{"compound": "one layer of pseudomorphic Ru on Cu(111)", "method": "PBEsol", "remark": "the added element's arrangement is assumed", "d-band center εd (top-layer Ru, vs. EF) [eV]": -1.57}